{"formula": "Ag2 S4 Sn1 Ti1", "sg": "Pmn2_1", "case": "Bi replacing Sn, 1 out of 4", "xc": "r2SCAN", "substitutional energy [eV]": 0.95}
{"formula": "CoPtPdCu", "sg": "P4mm", "case": "Fe substituting for Co, 1 in 8", "xc": "MACE-MPA-0 (machine-learned potential)", "substitutional energy [eV]": -0.42}
{"formula": "Ag1 Au1 Ca1 Pd1", "sg": "I-4m2", "case": "Cu replacing Au, 1 out of 8", "xc": "PET-OMat-S (machine-learned potential)", "substitutional energy [eV]": 1.02}
{"formula": "Ce1 P2 Ru2", "sg": "I4/mmm", "case": "S replacing P, 1 out of 10", "xc": "BEEF-vdW", "substitutional energy [eV]": 0.87}